HSE06 predicts that a Ca substitutional on Al complexed with a Hf substitutional on Al in sapphire (Al2O3) (lowest formation energy configuration for each q) (remark: the supercell may bias an open shell's anisotropy; not checked against measurements) has a (+1/0) charge transition level above the VBM at -1.5% hydrostatic volume change of 0.691 eV, a (+1/0) charge transition level above the VBM at +1.5% hydrostatic volume change of 0.719 eV, a defect level E(+1/0) − Ev, (001) biaxial strain of -2% of 0.707 eV, a defect level E(+1/0) − Ev, (001) biaxial strain of +2% of 0.502 eV, a thermodynamic transition level (+1/0) relative to the valence band maximum, uniaxial stress along [100] giving -1% strain, energetically preferred orientation of 0.722 eV and a thermodynamic transition level (+1/0) relative to the valence band maximum, uniaxial stress along [100] giving +1% strain, energetically preferred orientation of 0.696 eV. PBEsol + Kubo-Greenwood predicts that randomly placed V atoms on Mo sites in Mo (Im-3m) (6.0 per 100 lattice sites, atoms at rest, averaged over directions) (remark: the extrapolation to zero broadening is over 20% unsure) has a ρ0 of 1.5 uOhm cm and a residual resistivity per unit defect concentration of 0.25 μΩ cm per % of sites. rev-vdW-DF2 predicts that the band of the Ge-H stretch of GeH bonded to three Ge (one mode per cell) at the reacting site after the step Ge-H* + HfCl4 → Ge-HfCl3* + HCl on Ge(100)-(2×1), with one H on each dimer atom (1.3 nm² cell) (remark: not checked against measurements; the product may have lower forms) has an IIR per cell (E ⊥ surface) of 14 km/mol. r²SCAN+rVV10 gives the band of the C-C stretch of CH3 bonded to C (mixed with the rock of CH3 bonded to C; symmetric N-C stretch of CH bonded to two C and N; the 2nd highest in wavenumber of 4 such; one mode per cell) at the reacting site after the step SiH3(NiPr2) → SiH3* + NiPr2* on bare Ru(0001) (1.0 nm² cell) (remark: not checked against measurements; the product may have lower forms) an IIR per cell (E ⊥ surface) of 1.9 km/mol.